First-principles data

MnFeB2 (space group Pmc21), double counting: fixed, bands: r2scan, kelvin: 600; r2SCAN+DMFT at 600 K with a fixed double counting, paramagnetic; paramagnetic DMFT band gap: 0.0 eV; largest unscreened (instantaneous) local moment along one axis within DMFT: 2.19 Bohr magnetons
orthorhombic VCa2O4 (space group Pbam); r2SCAN+U; calculated VBM–CBM gap: 1.58 eV
trigonal AlBiTeO6 (space group P312); r2SCAN meta-GGA; heat of formation: -1.83 eV per atom
cubic Ti4Mn3CaO12 (space group Im-3); r2SCAN meta-GGA; heat of formation: -2.94 eV per atom
monoclinic LaAsP4 (space group P21/m); HSE06 hybrid DFT; calculated VBM–CBM gap: 0.62 eV
hexagonal Al5Mn (space group P-62m), (21-30) surface plane; r2SCAN meta-GGA; surface energy: 1.15 J/m²
tetragonal ordered MgSn0.5Si0.5P2 (space group I-4); HSE06 hybrid DFT; calculated direct band gap: 2.34 eV
rhombohedral CrGaF6 (space group R-3); r2SCAN+U; B0: 43 GPa
rock-salt lithium bromide; r2SCAN+rVV10; shear elastic modulus: 20 GPa; Young's modulus (Y): 49 GPa [experiment: shear modulus 15.02 GPa (NaCl structure, polycrystal, 298 K, Voigt-Reuss-Hill average of single-crystal constants, from single-crystal elastic constants), Young's modulus 37.67 GPa (NaCl structure, polycrystal, 298 K, Voigt-Reuss-Hill average of single-crystal constants, from single-crystal elastic constants)]
Sr2Ti3O8 (space group C2/m); HSE06 hybrid DFT; calculated direct band gap: 4.67 eV; bandgap calculated with spin–orbit coupling (SOC): 4.49 eV
triclinic P4O7Se (space group P-1); HSE06+D3; net magnetic moment μ: 0.00 Bohr magnetons per atom
tetragonal praseodymium chromate(V) (PrCrO4) (space group I41/amd); HSE06 hybrid DFT (remark: 4f moments left out); net magnetic moment μ: 0.00 Bohr magnetons per atom
wurtzite CdS (space group P63mc), (11-20) surface; r2SCAN meta-GGA; surface energy: 0.43 J/m²
tetragonal Al4CdSb4S (space group I-4), (120) surface plane; r2SCAN+rVV10; VBM depth below vacuum: 4.87 eV
chalcopyrite BeSiAs2; r2SCAN0; calculated direct band gap: 2.44 eV; calculated density: 4.15 g/cc; formation energy with respect to competing phases: -131 meV per atom
cubic ordered Hg0.75Cd0.25S (space group P-43m); r2SCAN+rVV10; calculated density: 6.87 g/cc; formation energy with respect to competing phases: 35 meV per atom; atomization energy per atom: 2.33 eV per atom